Within r2SCAN+rVV10, a free-standing (100) film of 8 cation layers cut from tetragonal (P42/nmc) Hf0.5Zr0.5O2 (indexed on a 3.6 × 3.6 × 5.2 Å cell, Hf and Zr in alternate planes, at -3% biaxial strain, bare) (remark: not checked against measurements; the film left that phase as it relaxed, and what it became depends on the search; the k-mesh can miss a band edge) is found to have a two-surface average ionization energy (IE) of 6.08 eV and an Eea averaged over the two sides of 2.38 eV.
The band of the symmetric C-H stretch of CH3 bonded to Si (3 modes per cell) at the reacting site after the step Hf-O-H* + SiMe3(NMe2) → Hf-O-SiMe3* + HNMe2 (earlier: HfCl4 binds at O-H and loses Cl as HCl, then H2O replaces the grafted group's Cl with OH, releasing HCl (three times)) on α-cristobalite SiO2(101) with 4.9 single silanols per nm² (1.6 nm² cell) was studied in r2SCAN+rVV10 (remark: not checked against measurements; the product may have lower forms), where its integrated IR absorption intensity per cell, polarised along the surface normal equals 4.5 km/mol.